First-principles data

When tetragonal Zr9S2(001)/rhombohedral Al2O3(01-12) is calculated with r2SCAN+rVV10 with HSE06 band edges (remark: this method failed a lab check: a barrier's change between two metals on one substrate), the Schottky barrier to the conduction band is 3.29 eV and the Schottky barrier to the valence band is 4.91 eV.
When Y5Si3 on Si(111), with segregated S is calculated with r2SCAN with HSE06 band edges (remark: this method failed its lab check), the Schottky barrier to the conduction band is 0.29 eV and the Schottky barrier to the valence band is 0.83 eV.
When Rh(111)/CeO2(111) is calculated with r2SCAN+rVV10 with HSE06 band edges, the Schottky barrier to the conduction band is 0.92 eV.
We ran r2SCAN+rVV10 with HSE06 band edges on trigonal Co2AlSi2(0001)/cubic Si(111) (remark: this method failed a lab check: a barrier's change between two metals on one substrate) and found that its Schottky barrier to the conduction band is 0.29 eV and its Schottky barrier to the valence band is 0.83 eV.
When CoSi2 on Si(001), with segregated Sb is calculated with r2SCAN with HSE06 band edges (remark: this method failed its lab check), the Schottky barrier to the conduction band is 0.56 eV and the Schottky barrier to the valence band is 0.56 eV.
We ran r2SCAN with HSE06 band edges on the Er3Si5/Si(001) contact, with segregated S (remark: this method failed its lab check; 4f levels left out) and found that its Schottky barrier to the conduction band is 0.24 eV and its Schottky barrier to the valence band is 0.88 eV.
We ran r2SCAN+rVV10 with HSE06 band edges on trigonal Ti2O(0001)/cubic ZnGa2O4(111) (remark: this method failed a lab check: a barrier's change between two metals on one substrate) and found that its Schottky barrier to the conduction band is -0.15 eV and its Schottky barrier to the valence band is 4.57 eV.
When Zn(0001)/YF3(010) is calculated with r2SCAN+rVV10 with HSE06 band edges, the Schottky barrier to the conduction band is 3.50 eV.
When amorphous Sn0.8Dy0.2O1.9 in contact with GaN is calculated with r2SCAN with hybrid band edges (remark: a learned potential made the glass; this method failed a lab check: barrier for electrons; 4f levels left out), the conduction band discontinuity (barrier for electrons) is -0.845 eV.
We ran r2SCAN with HSE06 band edges on the PtPb4/BeTe(110) contact (remark: this method failed its lab check) and found that its Schottky barrier to the conduction band is 1.63 eV and its Schottky barrier to the valence band is 0.78 eV.
When Pm-3m RuAl(100) on P-4m2 Si3Ge(110) [diamond structure (100)] is calculated with r2SCAN+rVV10 with HSE06 band edges (remark: this method failed a lab check: a barrier's change between two metals on one substrate), the Schottky barrier to the conduction band is 0.39 eV and the Schottky barrier to the valence band is 0.44 eV.
We ran r2SCAN with HSE06 band edges on the TiSi/InGaAs2(001) contact (remark: this method failed a lab check: a barrier's change between two contacts on one III–V crystal; this method failed a lab check: a barrier's change between two nitrides or other such compounds on Si or Ge) and found that its Schottky barrier to the conduction band is -0.13 eV and its Schottky barrier to the valence band is 0.65 eV.
When TiAl(101) on K-ended KMgF3(001) (cubic perovskite structure) is calculated with r2SCAN+rVV10 with HSE06 band edges (remark: the interface didn't stay intact), the Schottky barrier to the conduction band is 3.00 eV.
We ran r2SCAN+rVV10 with HSE06 band edges on cubic Co2MnSi(110)/tetragonal Si3Ge(112) [diamond structure (110)] (remark: this method failed a lab check: a barrier's change between two metals on one substrate) and found that its Schottky barrier to the conduction band is 0.35 eV and its Schottky barrier to the valence band is 0.47 eV.
When orthorhombic PtSi(011)/rhombohedral MgAl2Se4(0001) is calculated with r2SCAN+rVV10 with HSE06 band edges (remark: this method failed a lab check: a barrier's change between two metals on one substrate), the Schottky barrier to the conduction band is 0.66 eV and the Schottky barrier to the valence band is 1.29 eV.
When the CuAl/SiGe(110) contact is calculated with r2SCAN with HSE06 band edges (remark: this method failed its lab check), the Schottky barrier to the conduction band is 0.79 eV and the Schottky barrier to the valence band is 0.25 eV.
We ran r2SCAN+rVV10 with HSE06 band edges on P63/mmc PtSn(10-10) on P63/mmc AgAlO2(10-10) (remark: this method failed a lab check: a barrier's change between two metals on one substrate) and found that its Schottky barrier to the conduction band is 0.49 eV and its Schottky barrier to the valence band is 2.39 eV.
When monoclinic Pt6Si5(001)/hexagonal SrAgP(10-10) is calculated with r2SCAN+rVV10 with HSE06 band edges (remark: this method failed a lab check: a barrier's change between two metals on one substrate), the Schottky barrier to the conduction band is 1.02 eV and the Schottky barrier to the valence band is -0.08 eV.
We ran r2SCAN with HSE06 band edges on the NiSi2/Si(110) contact, with segregated Er (remark: this method failed its lab check; 4f levels left out) and found that its Schottky barrier to the conduction band is 0.25 eV and its Schottky barrier to the valence band is 0.87 eV.
When TiGe2 on CdS(10-10) is calculated with r2SCAN with HSE06 band edges (remark: this method failed a lab check: a barrier's change between two contacts on one III–V crystal; this method failed a lab check: a barrier's change between two nitrides or other such compounds on Si or Ge), the Schottky barrier to the conduction band is 0.23 eV and the Schottky barrier to the valence band is 1.94 eV.
We ran r2SCAN+rVV10 with HSE06 band edges on Sb(0001)/LiCl(110) and found that its Schottky barrier to the conduction band is 4.11 eV.
When amorphous B0.8Mg0.2O1.2N0.13 in contact with GaN is calculated with r2SCAN with hybrid band edges (remark: a learned potential made the glass; this method failed a lab check: barrier for electrons), the conduction band discontinuity (barrier for electrons) is 3.883 eV.
We ran r2SCAN+rVV10 with HSE06 band edges on hexagonal Zr(10-11)/TiO2(110) [P4_2/mnm] (remark: this method failed a lab check: a barrier's change between two metals on one substrate) and found that its Schottky barrier to the conduction band is 0.37 eV and its Schottky barrier to the valence band is 3.00 eV.
We ran r2SCAN with HSE06 band edges on the TiSe/GaN(0001) contact (remark: this method failed its lab check) and found that its Schottky barrier to the conduction band is 0.19 eV and its Schottky barrier to the valence band is 2.96 eV.